Simulation summary

compound & space group & functional & remark & heat of formation [eV/atom] \\
\hline
tetragonal Y-Ag-In compound Y5AgIn4 & P4/mmm, No. 123 & HSE06 & doubtful: it includes the strain energy of another functional's geometry & -0.6 \\
MnPt7 & Cmmm & r2SCAN & doubtful: it includes the strain energy of another functional's geometry & -0.3 \\
triclinic silver lithium indium telluride (AgLiIn2Te4) & P1, No. 1 & PBEsol & - & -0.4 \\
Mn3AuN & P-4m2 & MACE-MPA-0 (machine-learned potential) & - & -0.2 \\
cubic ordered Cd0.5Hg0.5Se & Fd-3m, No. 227 & HSE06 & doubtful: it includes the strain energy of another functional's geometry & -0.3 \\
tetragonal Sr-Rh-Hg-Ga compound SrRhHgGa2 & P4/mmm, No. 123 & rSCAN & doubtful: it includes the strain energy of another functional's geometry & -0.4 \\
tetragonal titanium molybdenum germanide (TiMo4Ge3) & I4/mmm, No. 139 & optB88-vdW & doubtful: it includes the strain energy of another functional's geometry & 0.0 \\
trigonal Hg3Mn3Se2Te4 & P3m1, No. 156 & HSE06 & doubtful: it includes the strain energy of another functional's geometry & -0.5 \\
trigonal rubidium cesium silver telluride (RbCsAg2Te2) & P-3m1, No. 164 & PET-MAD-S 1.6 (machine-learned potential) & - & -0.8 \\
rhombohedral yttrium nickel aluminum germanide (YNiAl4Ge2) & R-3m, No. 166 & LDA & doubtful: it includes the strain energy of another functional's geometry & -0.5 \\
tetragonal Pt5NiGeSi2 & I-4m2, No. 119 & BEEF-vdW & - & -0.5 \\
orthorhombic Ca-Pt-Cu-Al compound Ca2PtCuAl4 & Amm2, No. 38 & HSE06 & - & -0.6 \\